DFT results

Calculations on a (001)-oriented surface of ordered Sn0.25Ge0.75 in Cmcm (6.3-Å-thick slab passivated with hydrogen) with DFT-PBEsol yield an ionization potential (IP) of 4.56 eV.